At the r²SCAN level, Rb2Sr2IrO6 (space group C2/m) shows a shortest Ir–O distance of 1.96 Å, a shortest Sr–O distance of 2.47 Å and a shortest Rb–O distance of 2.80 Å.
At the r2SCAN shifted to the HSE06 gap level, Ca2Ge7O16 (space group #117) shows a long-wavelength refractive index of 1.77, an ε_inf of 3.13, a refractive index at 589 nm of 1.79, a birefringence in the long-wavelength limit of 0.004, a Δn(589 nm) of 0.005 and a reciprocal dispersive power of 52.
At the r²SCAN level, Ag2CoCr2S6 (space group #12) shows a C11 of 115 GPa, a C12 of 35.9 GPa, a C13 of 37.5 GPa, a C22 of 119 GPa, a C23 of 28.6 GPa and a C33 of 172 GPa.
At the r²SCAN level, the 237Np nuclear gamma resonance (NGR) spectrum of TlPb2NpCl8 (space group #10) shows an isomer shift at Np nuclei (NpAl2 standard) of 30 mm/s.
At the r²SCAN level, La21Cr8C12Sb7 (space group #225) shows a shortest Cr–C distance of 1.96 Å, a shortest La–C distance of 2.56 Å and a shortest La–Sb distance of 3.39 Å.
At the r²SCAN level, Sr3Ag4Ga2 (space group #12) shows an energy width ΔE of the hyperbolic window of 0.00 eV and an average interband contribution to Im(ε) in the 800–2500 nm range of 41.
At the HSE level, KLi2CuI4 (space group I-42m) shows a theoretical band-gap energy of 4.08 eV.
According to r2SCAN+rVV10 shifted to the HSE06 gap, Rb4CeU3Te8 (space group R-3m) has a theoretical offset of the absorption onset above the band gap of 0.01 eV, a photon energy at which the direct absorption coefficient reaches 10 μm⁻¹ of 1.32 eV, an absorption coefficient at 589 nm from direct transitions of 7.9 per μm and a limiting efficiency of a 0.5-micrometre-thick solar cell based on the direct absorption spectrum of 30.1 %.
At the r²SCAN level, Sr2LaSi4 (space group Immm) shows a CIELAB lightness L* of 63, a color coordinate a* of 5, a b* coordinate in CIELAB colour space of -9 and a CIELAB chroma C* of 10.
At the HSE level, BaNi2S4 (space group #11) shows a theoretical direct gap Eg^dir of 2.16 eV and a theoretical Eg (with SOC) of 1.97 eV.
According to r²SCAN, SrZn2O3 (space group #71) has a C44 of 86.3 GPa, a C55 of 42.0 GPa and a C66 of 65.0 GPa.
According to r2SCAN+rVV10, Ba8P4OF2 (space group I4/mmm) has an E_hull of 53 meV per atom, an atomisation energy per atom of 4.46 eV per atom and a density of 4.73 g/cm^3.
At the r²SCAN level, NASICON-type PbTi4(PO4)6 shows a Pb 6s electron count per atom (filled states) of 1.9, a centroid of the occupied Pb 6s PDOS (E_VBM = 0) of -4.77 eV, a Pb 6p electron count per atom (filled states) of 0.7, a centroid of the occupied Pb 6p PDOS (E_VBM = 0) of -3.34 eV, a Ti 3d electron count per atom (filled states) of 1.9 and a centroid of the occupied Ti 3d PDOS (E_VBM = 0) of -3.78 eV.
At the r²SCAN level, Ag3F (space group Pmm2) shows a formation energy from the elements of -0.55 eV per atom.
According to r²SCAN, Ca3Ga3SbSi2O14 (space group #150) has a shear modulus G of 40.1 GPa, a Young's modulus E of 108 GPa, a transverse contraction ratio of 0.34, a density of 4.28 g/cm^3, a bulk modulus −V(∂P/∂V) of 114 GPa and a universal elastic anisotropy (AU) of 0.37.
At the r2SCAN+rVV10 level, AgScP2Se6 (space group #163) shows a compression modulus of 28 GPa.
At the r²SCAN level, La2Zn4Ga3Al (space group #115) shows a La 5d PDOS at EF (states/eV/La atom) of 0.55, a La 4f PDOS at EF (states/eV/La atom) of 0.078, a Zn 3d PDOS at EF (states/eV/Zn atom) of 0.013, a Ga 4s PDOS at EF (states/eV/Ga atom) of 0.024, a Ga 4p PDOS at EF (states/eV/Ga atom) of 0.31 and an Al 3p PDOS at EF (states/eV/Al atom) of 0.23.
At the r2SCAN+rVV10 level, CsTbS2 (space group #166) shows an energy separation between the two highest valence bands of 0.00 eV.
According to r²SCAN, FeRh3Sb8 (space group #10) has a cell volume per atom of 22.2 Å³ per atom.
According to r²SCAN, BaTiRhP2 (space group #119) has a real relative permittivity (n² − k²) at 633 nm of 7.4 and an optical dielectric constant (imaginary part, 633 nm) of 6.9.
At the r2SCAN+rVV10 level, Y4Cu3Bi8 (space group #115) shows a real relative permittivity (n² − k²) at 633 nm of 3.5 and an optical dielectric constant (imaginary part, 633 nm) of 17.
At the r2SCAN+U level, Mn2Pt2O7 (space group #227) shows a Mn 3d PDOS at EF (states/eV/Mn atom) of 0.20, a Pt 5d PDOS at EF (states/eV/Pt atom) of 0.31 and an O 2p PDOS at EF (states/eV/O atom) of 0.24.
At the r2SCAN+U shifted to the HSE06 gap level, Sr3V(BO3)3 (space group #148) shows a photon energy at which the direct absorption coefficient reaches 1 μm⁻¹ of 5.01 eV, a theoretical offset of the absorption onset above the band gap of 1.79 eV, a photon energy at which the direct absorption coefficient reaches 10 μm⁻¹ of 7.05 eV, an absorption coefficient at 589 nm from direct transitions of 0.00 per μm and a limiting efficiency of a 0.5-micrometre-thick solar cell based on the direct absorption spectrum of 0.2 %.
According to r2SCAN+SOC, Rb2AgBr3 (space group #62) has a spin-splitting energy ΔE (VB) of 0.00 meV, a linear-in-k valence-band spin-splitting parameter of 0.00 eV Å, a CB spin splitting of 0.00 meV and a conduction-band spin-splitting coefficient α of 0.00 eV Å.
According to r²SCAN, Sc6AlSi2 (space group #71) has a net spin moment of 0.00 Bohr magnetons per atom.
At the r2SCAN+rVV10 level, La8Ir3Te4S (space group #166) shows an unscreened Drude plasma energy of 2.37 eV, a lowest of the three principal unscreened plasma energies of 2.09 eV, a lowest plasmon energy of 11.75 eV, an opaque-surface solar absorptance α_sol of 64 %, a luminous transmittance T_lum for a 10 nm thin film of 44 % and an energy width ΔE of the hyperbolic window of 0.00 eV.
According to r²SCAN, Pd6AuSn (space group C2/m) has an imaginary part of the interband dielectric function at 0.5 eV of 53, an imaginary part of the interband dielectric function at 0.75 eV of 41, an imaginary part of the interband dielectric function at 1 eV of 33, an imaginary part of the interband dielectric function at 1.25 eV of 29, an imaginary part of the interband dielectric function at 1.5 eV of 26 and an imaginary part of the interband dielectric function at 2 eV of 19.
At the r²SCAN level, SrAg2InGe (space group #44) shows an Ag 4d electron count per atom (filled states) of 9.8, an occupied Ag 4d band center relative to the Fermi level of -5.01 eV, an In 5s electron count per atom (filled states) of 1.3, an occupied In 5s band center relative to the Fermi level of -5.53 eV, an In 5p electron count per atom (filled states) of 2.4 and an occupied In 5p band center relative to the Fermi level of -2.85 eV.
According to HSE, FeTiWO6 (space group #102) has a theoretical direct gap Eg^dir of 1.62 eV and a theoretical Eg (with SOC) of 1.53 eV.
According to r²SCAN, Mg2VRh5B2 (space group #127) has a V quadrupolar coupling constant CQ (absolute value) of 4.41 MHz, a position of the highest-frequency peak in the vanadium NQR spectrum of 0.944 MHz, an electric field gradient Vzz at B of 0.15 ×10²¹ V/m², a ηQ(B) of 0.86, a B quadrupolar coupling constant CQ (absolute value) of 0.151 MHz and a position of the highest-frequency peak in the boron NQR spectrum of 0.084 MHz.
At the r²SCAN level, Pt3Tl2 (space group #194) shows a shear modulus G of 48.9 GPa, a Young's modulus E of 130 GPa, a transverse contraction ratio of 0.33, a density of 16.8 g/cm^3, a bulk modulus −V(∂P/∂V) of 126 GPa and a universal elastic anisotropy (AU) of 0.69.
At the r²SCAN level, ScRu2Ga (space group #123) shows a formation energy from the elements of -0.46 eV per atom.